First-principles data

rMS-RPBEl predicts that the (110) surface of WN [Pm-3m] (12.5 Å film) has a D(E) averaged from about 0.2 eV below to about 0.2 eV above E$_{F}$ of 0.436 states/eV per atom. DFT-r2SCAN gives the (100) face of Hf-Zr-Nb-Sn compound HfZrNb$_{2}$Sn$_{2}$ [I4mm] (8.0 Å film) a D(E) averaged from about 0.2 eV below to about 0.2 eV above E$_{F}$ of 1.126 states/eV per atom. DFT-PBEsol gives the (10$\bar{1}$0) face of Ag-Cu-In compound Ag$_{3}$CuIn$_{3}$ [P6$_{3}$/mmc] (14.4 Å film) a D(E) averaged from about 0.2 eV below to about 0.2 eV above E$_{F}$ of 0.363 states/eV per atom. mTASK predicts that the Ti-V compound TiV$_{5}$ [Cmmm] has a D(E) averaged from about 0.2 eV below to about 0.2 eV above E$_{F}$ of 1.464 states/eV per atom.